Calculated properties

We ran r²SCAN on HSE06 geometries on a substitutional tungsten atom (W(Si)) in diamond cubic silicon (charge -1, spin 1/2, about D2d symmetry, nucleus: Si with 4 Si at 2.36 Å, 6.66 Å from the atom with the most spin, mean of 8 alike) (remark: the isotropic part lacks core polarization) and found that its isotropic ²⁹Si hyperfine coupling a is 3.12 MHz and its axial ²⁹Si hyperfine coupling b (A∥ = a + 2b) is 0.05 MHz.
We ran DFT-HSE06 on Si on C's site next to Ti on Si's site in 4H-SiC [P63mc] (4H polytype, charge +1, spin 1/2, on the quasi-cubic site of C and the quasi-cubic site of Si, about C3v symmetry, nucleus: Si with 4 C at 1.84 to 1.98 Å and 1 Ti at 2.57 Å, 4.62 Å from the atom with the most spin, mean of 3 alike) (remark: the isotropic part lacks core polarization) and found that its isotropic ²⁹Si hyperfine coupling a is -2.44 MHz and its axial ²⁹Si hyperfine coupling b (A∥ = a + 2b) is -3.31 MHz.